Computed values

At the r2SCAN + transition-state theory level, V_O in a-InGaZnO<sub>4</sub> (number of atoms: 168, sample index: 4) (remark: a learned potential made the glass; not checked against measurements) shows a log10 of the defect's diffusivity in cm²/s (charge +2, at 100 °C) of -20.6, a log10 of the defect's diffusivity in cm²/s (charge +2, at 200 °C) of -16.5, a log10 of the defect's diffusivity in cm²/s (charge +2, at 300 °C) of -13.8 and a log10 of the defect's diffusivity in cm²/s (charge +2, at 400 °C) of -12.0.